First-principles data

Task: estimate the PBEsol on HSE06 geometries result for Al on B's site next to Si on B's site in h-BN in P63/mmc (at the measured lattice, charge 0, spin 1/2, about C1 symmetry, nucleus: N with 2 B at 1.43 to 1.44 Å and 1 Si at 1.71 Å, 1.71 Å from the atom with the most spin).
Answer: ¹⁴N Fermi contact hyperfine constant 17.3 MHz, ¹⁴N anisotropic hyperfine constant b (A∥ = a + 2b) 2.64 MHz, e²Qq/h (¹⁴N) -0.95 MHz and Voronoi atomic spin population ρ 0.052 electrons

Q: What does DFT (r2SCAN) give for an O atom (bonded to 1 In and 2 Ga; 2.60 Å from the defect) at an O vacancy with one H 4.3 Å away (charge -1; as H on metal; the missing O was bonded to 2 In and 1 Ga; the metals nearest to the vacant site are In at 1.8 Å, In at 2.0 Å, In at 2.2 Å, In at 2.3 Å and In at 3.8 Å) in amorphous indium-gallium oxide (2:1 In:Ga) (remark: such values missed their lab check; a learned potential made the glass; it may ionize in a larger cell; metals trap two of the electrons, and in HSE06 such forms are almost never as stable as charge +1)?
A: The C_Q(¹⁷O) is 5.62 MHz and the asymmetry ηQ of the quadrupole coupling tensor is 0.21.

Q: What does rev-vdW-DF2//r²SCAN+rVV10 give for SiH2I2 adsorbed on a bare GaAs(110) slab (coverage 0.74 per nm², reacted: split into SiH2I (on As) and I (on Ga), 1 I-Si bond opened) (remark: the same calculation in r2SCAN+rVV10 missed its lab check; other products may be lower)?
A: The reactive chemisorption energy, gas-phase reference (negative = exothermic) is -1.49 eV.

Task: estimate the PBEsol on r²SCAN geometries result for Os diffusing by the vacancy mechanism in VN in P-6m2 (on N's site, paired with a vacancy of N) (remark: the same calculation in r2SCAN missed its lab check).
Answer: activation energy of diffusion at a fixed vacancy concentration 1.84 eV